Computed values

## monoclinic HfO2, Cu-C pair (Cu_i–C_O)
PBE0 results
remark: the host may rearrange around C_O–Cu_i(-3); a level of C_O–Cu_i may be missing
pairing energy (energy cost of separating the pair) for C_O^{2-} + Cu_i^{1-} ⇌ (C_O-Cu_i)^{3-}: 0.59 eV